DFT results

| Crystal | Symmetry | Theory | Result |
|---|---|---|---|
| Bi$_{2}$Ag$_{2}$Sr | P4/nmm, tetragonal | DFT (PBE) | minimum plasma frequency over all directions 1.68 eV; largest principal plasma frequency 4.56 eV; rms group velocity of electrons at the Fermi energy 7.53 10⁵ m/s; resistivity–mean free path product 27.0 10⁻¹⁶ Ω m²; best-axis ρλ product 19.5 10⁻¹⁶ Ω m²; ρ × λ (worst-case axis) 119.2 10⁻¹⁶ Ω m² |
| K3Na3Al2F12 | Ia-3d | a learned potential, harmonic, on a structure that the potential relaxed and DFT didn't | minimum optical mode frequency at Γ from a machine-learning force field (MLFF, imaginary modes negative) 59 cm⁻¹; highest Γ-point phonon frequency without LO-TO splitting (machine-learning potential) 643 cm⁻¹; phonon ω$_{min}$ over cell-doubling q (ML potential, < 0 if imaginary) 53 cm⁻¹; wavenumber of the largest imaginary mode from a machine-learned force field (written as negative, 0 if absent) 0 cm⁻¹; maximum phonon frequency (machine-learning potential) 648 cm⁻¹; average vibrational frequency calculated with a machine-learned force field 281 cm⁻¹ |
| TiNaON | Pbcm, orthorhombic | DFT (r2SCAN) | smallest splitting between the lowest and next conduction bands near the conduction band minimum 2.01 eV; closest approach in energy of the top valence band to the next lower band around the VBM 0.82 eV; heavier-carrier mean m* 0.27 mₑ |
| NaInSe2 | R-3m | r2SCAN+rVV10 | pressure coefficient of the mean refractive index 1.76 10⁻³ per GPa; max. stress optical coefficient (SOC) 12.1 per TPa; maximum acousto-optic figure of merit M$_{2}$ for longitudinal waves 12.55 10⁻¹⁵ s³/kg; highest value of the Brillouin figure n⁷p²/(ρv) 180.5 10⁻⁹ m² s/kg |